DFT results

We ran HISS on AlC3Ge3N [Pm, monoclinic] and found that its theoretical VBM–CBM gap is 3.36 eV.
We ran r²SCAN+D4 on BaFLiS [P4/nmm, tetragonal] and found that its theoretical VBM–CBM gap is 4.10 eV.